Simulation summary

At the DFT-PBEsol level, wurtzite ZnO (P63mc) shows an electron effective mass of 0.13 mₑ. Experimentally, it has an electron mass of 0.27 m_e (hexagonal, 300 K).
According to DFT (LDA), HfOS (P213) has an electron effective mass of 0.85 mₑ.
According to optB86b-vdW, rutile stannic oxide (P42/mnm) (+1.5% (001) biaxial strain) has an electron effective mass of 0.17 mₑ. In the lab, unstrained SnO2 (P42/mnm) shows an electron mass of 0.3 m_e (density-of-states).
At the DFT-PBE level, monoclinic zirconium oxide (P21/c) (external pressure of 3 GPa) shows an electron effective mass of 1.46 mₑ.
According to PBE+D3(BJ), T2-MgAl2C2 (P-3m1) (+1.6% biaxial strain in the (11-20) plane) has an electron effective mass of 0.36 mₑ.
According to SCAN, PbZnS2 (P-4m2) (on the lattice of CdZnS2) has an electron effective mass of 0.43 mₑ.
According to PBEsol+SOC, rhombohedral ZrSiC2 (R3m) (uniaxial strain ε = +2.25% along [0001]) has an electron effective mass of 0.49 mₑ.
At the DFT-PBEsol level, aluminium nitride (-2% (0001) biaxial strain) shows an electron effective mass of 0.31 mₑ.
According to DFT-PBEsol, Li2O (Fm-3m) (+2% biaxial strain in the (001) plane) has an electron effective mass of 0.52 mₑ.
At the PBE+D3 level, 2H-SnS2 (P-3m1) (-0.5% biaxial strain in the (0001) plane) shows an electron effective mass of 0.43 mₑ.
At the DFT-PBEsol level, hexagonal sodium indate (P63/mmc) shows an electron effective mass of 0.24 mₑ.
At the revPBE+D3(BJ) level, wurtzite boron monoarsenide shows an electron effective mass of 0.31 mₑ.
According to PBE+D3(BJ), indium(III) phosphide (uniaxial strain ε = +1.2% along [111]) has an electron effective mass of 0.05 mₑ. In experiments on unstrained InP (F-43m), the electron mass is 0.077 m_e (conductivity).
According to SCAN, cubic dipotassium telluride (Fm-3m) (uniaxial strain ∥ [001]: +2%, transverse dimensions constant) has an electron effective mass of 0.31 mₑ.
At the non-SCC DFTB (tight binding) level, w-boron nitride shows an electron effective mass of 0.74 mₑ.
At the DFT (LDA) level, rhombohedral RbLuTe2 (R-3m) shows an electron effective mass of 0.42 mₑ.
At the LDA (VWN) level, trigonal ScAl2N3 (P3m1) shows an electron effective mass of 1.11 mₑ.
According to DFT (LDA), delafossite copper(I) gallium oxide has an electron effective mass of 0.47 mₑ.
According to DFT-PBEsol, rhombohedral lanthanum gallium oxide (R-3c) (lattice parameters set to LaAlO3 values) has an electron effective mass of 1.55 mₑ.
According to DFT-PBEsol, B3 beryllium telluride has an electron effective mass of 0.34 mₑ.
According to WC, tetragonal Al2PAs (P-4m2) (+2% (001) biaxial strain) (remark: doubtful) has an electron effective mass of 0.28 mₑ.
According to optB86b-vdW, rhombohedral germanium carbide (R-3m) (uniaxial strain ε = +3% along [1-100]) (remark: doubtful) has an electron effective mass of 0.36 mₑ.
According to DFT-r2SCAN, trigonal ZnHgSe2 (P3m1) (remark: doubtful: the gap is so narrow that the bands may be inverted) has an electron effective mass of 0.03 mₑ.
At the vdW-DF-cx level, antifluorite dilithium selenide (external pressure of 6 GPa) shows an electron effective mass of 0.35 mₑ.